- monoclinic VNbSi₄ (#12): GGA-PBEsol E_form -0.52 eV atom⁻¹
- hexagonal CrPCl (#187), under an applied pressure of 4 GPa: rev-vdW-DF2 density of states within about 0.2 eV of the Fermi energy 0.766 states/eV per atom, spin polarization ratio near the Fermi energy 73.16 %, maximum local spin moment 3.643 Bohr magnetons
- trigonal Mg₅HgSe₂Te₄ (#156): GGA-PBEsol calculated E_g 0.64 eV
- orthorhombic Mo₃ReS₈ (#25): GFN1-xTB (tight binding) (remark: doubtful: it relaxed to a cell whose proportions differ from the given one's by over 8%) average volume per atom 17.7 Å^3/atom
- cubic Sr₂ZrTiO₆ (#225), uniaxially strained by +3% along [111]: PET-OMat-S (machine-learned potential) average volume per atom 13.5 Å^3/atom
- cubic ScGa₃N₄ (#221), +0.5% equibiaxial strain in (110): SevenNet-l3i5 (machine-learned potential) average volume per atom 10.4 Å^3/atom
- tetragonal In₂AlAs₃ (#119), -2.4% equibiaxial strain in (110): GGA-PBE strain perpendicular to the (110) plane 2.385 %
- orthorhombic SbB₃N₄ (#44), using the AlB₃N₄ cell parameters: PBE+D3(BJ) ⟨d_NN⟩ 1.487 Å, ⟨d⟩ from the Sb site to its 3 NNs 1.819 Å
- trigonal MgCuZn₂O₄ (#156), using the MgCdZn₂O₄ cell parameters: WC magnetic moment 0.07 Bohr magnetons per atom
- tetragonal Li₂AlInTe₄ (#82): PET-OMat-S (machine-learned potential) average volume per atom 32.4 Å^3/atom
- cubic indium suboxide (#224): GGA-PBE (remark: without LO-TO splitting) highest optical phonon frequency at Γ 259 cm^-1
- tetragonal CuInAg (#107): rev-vdW-DF2 density of states within about 0.2 eV of the Fermi energy 0.262 states/eV per atom